Computed values

Task: estimate the ωB97M-V//ωB97X-D3(BJ) result for gaseous BCl(OH) (name: chloro(hydroxo)boron).
Answer: B 2s contribution to the orbital occupied by the extra electron in the fragmented anion 60 %, B 2p contribution to the orbital occupied by the extra electron in the fragmented anion 24 %, Cl 3p contribution to the orbital occupied by the extra electron in the fragmented anion 7 %, excess-electron MO character beyond the occupied free-atom AO shells in the dissociated anion 5 % and rms radius of the added electron's orbital after fragmentation of the anion 1.7 angstrom